Calculated properties

| crystal | symmetry | functional | remark | result |
|---|---|---|---|---|
| trivanadium silicide | Pm-3m | rSCAN | - | density of states N(E) averaged over approximately EF ± 0.2 eV 1.247 states/eV per atom; ⟨vF⟩ 1.907 10⁵ m/s |
| NbRuAs | F-43m | PET-OMat-S+D3(BJ) (machine-learned potential) | without LO-TO splitting | highest phonon wavenumber at q = 0 (without LO–TO splitting) 252 1/cm |